DFT results

With rev-vdW-DF2, we obtain for subsurface interstitial B under the Co/Si-terminated CoSi(100) surface (1.3 B atoms/nm², most stable site up to 2.15 Å deep) (remark: a host atom moved far off its site; metastable, as a structure with a displaced host atom lies lower) a frozen-host frequency of the lowest-lying of the three vibrational modes of the boron atom of 333 cm^-1, a middle of the three vibrational frequencies of B (host atoms fixed) of 440 cm^-1 and a largest of the three boron vibration frequencies in the rigid-lattice approximation of 682 cm^-1.
Calculations on the transition-state structure for B diffusing into the Pt(111) slab (2.1 B atoms/nm², between its most stable site on the surface and that up to 2.15 Å deep) with rev-vdW-DF2 yield a lower frequency of the two B modes orthogonal to the reaction coordinate in a rigid host of 595 cm^-1 and a higher of the two B vibrational frequencies perpendicular to the path (host atoms fixed) of 757 cm^-1.